Calculated properties

CsRbHOCl (P1) was studied in r2SCAN (remark: doubtful: the cell may not be fully relaxed; without LO-TO splitting), where its top zone-centre optical mode equals 3781 cm⁻¹. Within BLYP, RbNaCaH4 (I4mm) is found to have an atomic volume of 19.7 Å³ per atom.